{"formula": "Zn₅Si", "sg": "P6̄2m, no. 189", "xc": "PET-OMat-S (machine-learned potential)", "stiffness matrix element C11 [GPa]": 102.6, "stiffness matrix element C12 [GPa]": 97.56, "stiffness matrix element C13 [GPa]": 46.30, "stiffness matrix element C33 [GPa]": 59.84, "stiffness matrix element C44 [GPa]": -0.24}
{"formula": "InB₄P₅", "sg": "R3m, no. 160", "xc": "PET-OMat-S (machine-learned potential)", "stiffness matrix element C11 [GPa]": 242.7, "stiffness matrix element C12 [GPa]": 52.54, "stiffness matrix element C13 [GPa]": 11.83, "stiffness matrix element C33 [GPa]": 100.8, "stiffness matrix element C44 [GPa]": -35.00}